First-principles data

With CCSD(T)//ωB97X-D3(BJ), we obtain for the gas-phase dissociative ionization e⁻ + ZnH(OMe) → Zn(OMe) + H⁺ + 2 e⁻ (remark: not checked against measurements) an Eth (thermochemical, 0 K) of 17.07 eV. Calculations on the aqueous cleavage of the Si-O bond of Si(OH)2-O in the ring Si(OH)2O(SiH2O) (a cluster model of strained SiO2) by acid hydrolysis with H3O⁺ (3 further explicit waters, etchant at 1 mol/L, associative path) with DLPNO-CCSD(T)/CBS//B3LYP-D4 plus ωB97M-V/SMD solvation (remark: this method missed its lab check; probably too high, as the hydronium must stay beside the bond) yield a ΔG of the product complex vs. separated reactants (25 °C) of -60.4 kJ/mol. Calculations on the etch step (*Si)2(*SiH)SiF + HCl(g) → (*Si)(*SiH)SiClF + *SiH (HCl breaking the Si-Si back bond) on Si(100)-(2×1):H with one H on each dimer atom (in-plane supercell area: 1.18 nm2) with r²SCAN+rVV10 (remark: this method missed its lab check on barriers) yield a reaction barrier with respect to the adsorbed reactant of 1.32 eV, a transition-state energy relative to the separated reactants of 1.06 eV, an Eb,rev of 1.51 eV and a largest cumulative energy rise between any state and a later one on the reaction pathway of 1.32 eV. With HSE06 on r²SCAN geometries, we obtain for a Zn atom (bonded to 5 O; 3.51 Å from the defect) at interstitial H (charge -1; as H on metal; nearest metals In at 1.8 Å, Zn at 1.9 Å, Ga at 2.7 Å, In at 2.9 Å and In at 3.3 Å) in amorphous 3:1:1 indium-gallium-zinc oxide (remark: such values missed their lab check; a learned potential made the glass; usually not the lowest form at this charge) a ⁶⁷Zn quadrupolar coupling constant C_Q of 20.2 MHz. With RPBE on rescaled r²SCAN geometries, we obtain for a freestanding nanowire (growth direction [110], diameter 1.26 nm) of tungsten disilicide (WSi2) (I4/mmm, #139) (42 atoms/cell, cell formula W14Si28, 300 K, I ∥ wire axis) (remark: not checked against measurements; functionals differ widely on its moments; its moments gain little, and may vanish with more k-points; the k-mesh may miscount a channel) a conductance in the ballistic limit of 2.76 G₀, a ballistic conductance normalised to cross-sectional area of 0.169 ×10¹⁵ S/m², a per-area ballistic conductance ratio (G/A)/(G/A)_bulk of 1.27, an electrical conductivity normalized to the bulk value for the same constant relaxation time of 0.243 and a G↑/(G↑ + G↓) in the ballistic limit (↑ = majority spin) of 58 %. Calculations on the gas-phase dissociative ionization e⁻ + RhCp(CO)(NCMe) → Rh(CO)(NCMe) + Cp⁺ + 2 e⁻ (NCMe: acetonitrile) with ωB97M-V//ωB97X-D3(BJ) (remark: not checked against measurements) yield an Eth (thermochemical, 0 K) of 11.20 eV. With vdW-DF2, we obtain for CH4 adsorbed on bare β-Mo2N(001) (coverage 0.69 per nm², intact) (remark: the same calculation in r2SCAN+rVV10 missed its lab check; the surface is metastable, as it has a lower form) an adsorption energy, negative when adsorption is favourable of -0.14 eV. Calculations on a W atom occupying a Hf lattice site (WHf) in ordered Hf0.5Zr0.5O2 (Pc, #7) (N↑ − N↓ equivalent to 1 μB at q = -3 and 0 μB at q = -4) with HSE06 (remark: such barriers missed their lab check, and real ones can be far lower) yield a classical thermal barrier for electron capture from the 1D configuration-coordinate model, starting charge state -3 of 0.18 eV and a Marcus barrier height for electron trapping at the defect with charge -3 of 0.14 eV. With rev-vdW-DF2//r²SCAN+rVV10, we obtain for the reaction AlH3* → AlH3(g) at the added Al atom (originally bonded to 5 F) on α-AlF3(01-12) with one added AlF3 unit (1.92 nm² cell) (remark: not checked against measurements) a desorption energy (E_des) of the etch product of 2.03 eV. Calculations on the gas-phase reaction SiH2I2 → SiHI + HI with transition-state theory on r²SCAN-D4//ωB97M-V (remark: not checked against measurements; the saddle lies below the separated products) yield a log10 k_uni (s⁻¹) in the high-pressure limit at 200 °C of -11.7, a log10 k_uni (s⁻¹) in the high-pressure limit at 300 °C of -6.6 and a log10 k_uni (s⁻¹) in the high-pressure limit at 400 °C of -3.2. Calculations on the splitting of surface-bound N2H4 into 2 surface-bound NH2 fragments on the (111) face of rhodium already carrying 2.0 CH2CHCH2 per square nanometer (periodic surface cell of 1.01 square nanometres) with harmonic transition-state theory on optB88-vdW//rev-vdW-DF2 (remark: the same calculation in rev-vdW-DF2 missed its lab check on clean surfaces' barriers; any barrier to entering the layer is left out) yield a base-10 logarithm of the reaction probability per incident gas molecule at 300 °C, if not blocked by the layer of 0.0. Calculations on the reaction Zn(THF)2* + 2 F* → Zn vacancy + ZnF2(THF)2(g) at a top Zn atom (originally bonded to 4 F and 1 O) on fluorinated wurtzite ZnO(10-10), with 11.9 F per nm² (1.34 nm² cell) with RPBE//r²SCAN+rVV10 (remark: not checked against measurements; the surface is metastable, as it has a lower form) yield a desorption energy (E_des) of the etch product of 0.56 eV. Calculations on cleavage fracture on a (0001) plane decorated with Si_Ru substitutional defects in ruthenium (Ru) (P63/mmc, #194) (Γ_Si = 3.95 nm⁻² (1 per 4 primitive 2D cells), cell charge q = 0, cleaved between atomic planes spaced by 2.13 Å) with r2SCAN yield a tensile stress across the cleavage plane when rigidly opened by 0.25 Å of 30.9 GPa, a tensile stress across the cleavage plane when rigidly opened by 0.45 Å of 36.5 GPa, a tensile stress across the cleavage plane when rigidly opened by 0.65 Å of 34.9 GPa, a tensile stress across the cleavage plane when rigidly opened by 0.9 Å of 29.9 GPa, a tensile stress across the cleavage plane when rigidly opened by 1.4 Å of 18.1 GPa and a tensile stress across the cleavage plane when rigidly opened by 2.2 Å of 6.40 GPa. Calculations on the reaction N-H* + SiH2I2 → N-SiH2I* + HI on amorphous Si3N4 with 4.3 NH2 and 4.3 NH per nm² (1.16 nm² cell, gas at 10 Pa) with transition-state theory on optB88-vdW//r²SCAN+rVV10 (remark: not checked against measurements; its edge-sharing tetrahedra may be unusually reactive; one patch of a glass that a learned potential made; the adsorbed by-product has given its proton to another atom; the slab has a lower form) yield an activation energy from the local Arrhenius slope for gaseous product desorption at 250 °C of 0.97 eV and a common logarithm of k_des in s⁻¹ for the volatile product at 250 °C of 6.7. Calculations on the sublimation 1/2 Zn2(C10H24N3O)2(Me)2(s) → ZnC11H27N3O(g) (C10H24N3O has SMILES CN(C)CC([O-])(CN(C)C)CN(C)C) (molecular solid crystallizing in P21/c, primitive cell containing 2 formula units) with rev-vdW-DF2 (remark: this method missed its lab check on differences between like compounds; this functional's sublimation energies depend on the pseudopotentials) yield a static-lattice sublimation energy of 147.0 kJ/mol and a ΔH_sub(298 K) of 141.6 kJ/mol. Calculations on an ordered monolayer of the carboxylic acid C7H6O2 (R-COOH → RCOO* + H*, R = phenyl, H* on a surface anion) on bare α-Al2O3(0001) (5.11 molecules per nm², 2 per cell) with rev-vdW-DF2 yield an average number of bonds formed with the substrate of 1.5 per molecule and a mean O_ads–Al_surf bond length of 1.93 angstrom.